Simulation summary

## clean W(100), recoil ejection of W from the surface, θ = 25° from the outward normal, φ random over open azimuths, highest atom W with 9 W-W surface bonds, ER = 13.4 eV, 0.80 nm² cell, T = 0 K, one trajectory
r2SCAN molecular dynamics results
W height change z(17.44 fs) − z(0): 0.58 Å
W height change z(32.99 fs) − z(0): 1.05 Å
W height change z(49.53 fs) − z(0): 1.51 Å
W height change z(70 fs) − z(0): 2.02 Å
W height change z(94.9 fs) − z(0): 2.55 Å
W height change z(121.36 fs) − z(0): 3.03 Å